{"formula": "Cd₆Se₅S", "sg": "P31m, #157", "xc": "B3LYP", "remark": "doubtful: it includes the strain energy of another functional's geometry", "energy of mixing from CdS and CdSe in the P63mc structure [meV/atom]": 2.260}
{"formula": "Cd3Se2S", "sg": "Cmc21", "xc": "hybrid DFT (HSE06)", "remark": "doubtful: it includes the strain energy of another functional's geometry", "energy of mixing from CdS and CdSe in the P63mc structure [meV/atom]": 2.182}